First-principles data

ZnTe [R-3m]; HSE06+D3(BJ) (remark: doubtful); m$_{e}$*: 0.20 m_0 [measured: ZnTe (phase not stated): electron mass 0.122 m_e (3.5 K, cyclotron resonance)]
monoclinic BaHfSb$_{2}$O$_{8}$ [C2/m], ε$_{biax}$ = +1.5% in the (001) plane, all other strains zero; LMBJ (remark: doubtful); m$_{e}$*: 0.68 m_0
tetragonal Sr$_{2}$TeSe$_{2}$ [I4/mmm]; LAK; m$_{e}$*: 0.34 m_0
tetragonal Li$_{5}$PSe [P4/mmm]; DFT-HSE06; m$_{e}$*: 0.44 m_0
monoclinic C$_{14}$H$_{8}$S$_{2}$ [P2$_{1}$/c]; r²SCAN+D4 (remark: doubtful); m$_{e}$*: 2.33 m_0
triclinic C$_{16}$H$_{10}$ZnN$_{4}$O$_{2}$ [P$\bar{1}$]; PBEsol+D3(BJ) (remark: doubtful); m$_{e}$*: 6.21 m_0
triclinic C$_{18}$H$_{10}$Cl$_{2}$ [P$\bar{1}$]; r²SCAN+rVV10 (remark: doubtful); m$_{e}$*: 4.35 m_0
rhombohedral BaLa$_{2}$SnO$_{6}$ [R$\bar{3}$]; DFT (LDA); m$_{e}$*: 0.50 m_0